Simulation summary

[LDA+U] BiGe₂KO₆ (I4̄2m): calculated smallest direct gap = 1.365 eV
[PBEsol] layered lithium niobite, ε_biax = +2% in the (112̄0) plane, all other strains zero: calculated smallest direct gap = 1.496 eV